Simulation summary

Q: What does HSE06 with r²SCAN's spin-orbit shift give for PdS2 on HfSSe?
A: The computed lower sheet's gap is 1.41 eV and the computed upper sheet's gap is 2.21 eV.

Task: estimate the r²SCAN+rVV10 result for Fm-3m Au(100) on P2_12_12_1 KAs(001) (remark: this method failed a lab check: work of separation).
Answer: work of separation 0.832 J/m²

Task: estimate the r²SCAN with hybrid band edges result for the interface between Sc0.6Hf0.4O1.46N0.16 and 4H-SiC (remark: a learned potential made the glass).
Answer: hole barrier 1.77 eV

Task: estimate the r²SCAN+rVV10 result for bilayer Al2Si2O5(OH)4 (group 1).
Answer: gap between the layers' outermost nuclei 1.69 Å